## rhombohedral Co4Al3Si [R3]
r2SCAN results
V/N: 11.4 Å^3/atom

## monoclinic Mg5STe3Se [Cm]
HSE06 results
volumetric mass density: 3.453 g/cm3
⟨d_NN⟩: 2.599 Å
a-axis lattice constant: 22.78 Å
lattice parameter b: 4.376 Å
c lattice constant: 6.167 Å
lattice parameter β (conventional cell): 105.7 deg

## tetragonal BaIn2Te4 [P4/nbm], (101) facet, 13.6 Å film
LDA results
ionisation energy: 5.45 eV

## HfTaV2Ge2 [P4mm], Sc substituting for Hf, 1 in 4
SevenNet-0 (machine-learned potential) results
ΔE_sub: -0.14 eV

## orthorhombic Ta4WMo3 [Pmmm], neutral Ta vacancy (next to 4 Mo and 4 W), 32-atom cell, from the pure elements
LDA results
remark: doubtful: it includes the strain energy of another functional's geometry
E_form: 5.57 eV

## monoclinic WAs4 [C2/c]
v2-sregTM results
theoretical E_g: 0.00 eV

## trigonal lithium potassium sulfate (KLiSO4) [P31c], substitutional Zn on the Li site, 1 in 6
r²SCAN+D4 results
theoretical largest gap near E_F: 2.790 eV
theoretical E_gap (HOMO-LUMO): 1.506 eV

## orthorhombic titanium diselenide (TiSe2) [Pca2_1]
MS0 results
remark: doubtful: it includes the strain energy of another functional's geometry
formation energy: -0.97 eV/atom

## ZrTi3Au4 [P4mm], neutral Zr vacancy, 32-atom cell
PBEsol results
density of states within about 0.4 eV of the Fermi energy: 0.745 states/eV per atom

## BaRu2AsP [I4mm], neutral As vacancy, 25-atom cell
r2SCAN results
avg. 1NN radial relaxation around the defect (+ outward, − inward): 0.000 Å
maximum host-atom displacement: 0.044 Å

## monoclinic La3In2Ga2 [C2/m], (010) facet, 10.4 Å film
r2SCAN results
density of states within about 0.2 eV of the Fermi energy: 0.848 states/eV per atom

## L12 TaCo3 [Pm-3m], Hf substituting for Co, 1 in 24
r²SCAN+rVV10 results
ΔE_sub: 1.30 eV